DFT results

[r2SCAN+rVV10] K2NbCl4F2 (C2/m): highest magnetic moment on any atom = 0.41 Bohr magnetons, net magnetization = 0.00 T, energetic preference for ferromagnetism over the lowest-lying alternative ordering = -5 meV per magnetic atom
[rev-vdW-DF2] MgGe5As2 (P-4m2): mean atomic volume = 24.4 Å³/atom
[r2SCAN] K2AgMgF6 (P4/mmm): mass per unit volume = 3.69 g/cc, energy relative to competing phases = 29 meV/atom, crystal binding energy relative to isolated atoms = 3.94 eV atom⁻¹
[PBE] UMgOs2 (Fm-3m): highest magnetic moment on any atom = 0.86 Bohr magnetons, net magnetization = 0.14 T, modulus of the electron spin polarization P(EF) = 63 %, energetic preference for ferromagnetism over the lowest-lying alternative ordering = 15 meV per magnetic atom
[r2SCAN] Tl3(BF4)F2 (P-421m): formation energy per atom = -2.33 eV atom⁻¹
[r2SCAN+U+rVV10] Ti2SeBr4 (C2/m): highest magnetic moment on any atom = 0.85 Bohr magnetons, net magnetization = 0.00 T, energetic preference for ferromagnetism over the lowest-lying alternative ordering = -35 meV per magnetic atom
[PBE] Li2(N3)Cl (P-4m2): net spin moment = 0.00 μB/atom
[r2SCAN+rVV10] Au3NbTe4 (P-43m): mass per unit volume = 8.29 g/cc, energy relative to competing phases = -2 meV/atom, crystal binding energy relative to isolated atoms = 3.77 eV atom⁻¹
[DD-RSH-CAM with spin-orbit coupling] SnAs2O7 (C2): calculated electronic band gap = 6.78 eV
[PBE] YTaWB6 (P6mm): net spin moment = 0.00 μB/atom
[r2SCAN] Ti2NbAu (Ama2): net spin moment = 0.00 μB/atom
[r2SCAN+rVV10] Pb(OH)2 (Fdd2): energy relative to competing phases = 37 meV/atom